DFT (r2SCAN) run on amorphous InGaZnO4 of low density (5.24 g/cm³), O atom (neighbours Zn at 2.06 Å (which has 4 O), Ga at 2.09 Å (5 O), In at 2.15 Å (3 O), In at 2.19 Å (5 O); 4.33 Å from the defect) at an O vacancy holding one H (charge 0; as H on metal; the missing O was bonded to 2 In and 1 Ga; nearest metals Ga at 1.9 Å, In at 2.3 Å, In at 2.4 Å, In at 2.9 Å and Ga at 3.2 Å) (remark: not checked against measurements; a learned potential made the glass; this form is never the stable one in HSE06) finished: ¹⁷O isotropic hyperfine coupling constant = -104 MHz, smallest-magnitude principal value of the ¹⁷O hyperfine tensor = -92.0 MHz, principal ¹⁷O hyperfine coupling constant of intermediate magnitude = -93.0 MHz, ¹⁷O HFC tensor principal value of greatest magnitude = -127 MHz
HSE06 on r²SCAN geometries run on amorphous Ga-Zn oxide (Ga:Zn = 5:1), O atom (neighbours Ga at 1.84 Å (which has 4 O), Ga at 1.86 Å (3 O), Zn at 2.00 Å (4 O); 2.42 Å from the defect) at an O vacancy holding one H (charge 0; as H on metal; the missing O was bonded to 2 Ga and 1 Zn; nearest metals Ga at 1.8 Å, Zn at 2.0 Å, Ga at 2.2 Å, Ga at 2.6 Å and Ga at 2.8 Å) (remark: not checked against measurements; a learned potential made the glass; it may ionize in a larger cell; this form is never the stable one in HSE06) finished: ¹⁷O isotropic hyperfine coupling constant = -44.3 MHz, smallest-magnitude principal value of the ¹⁷O hyperfine tensor = -34.7 MHz, principal ¹⁷O hyperfine coupling constant of intermediate magnitude = -35.1 MHz, ¹⁷O HFC tensor principal value of greatest magnitude = -63.2 MHz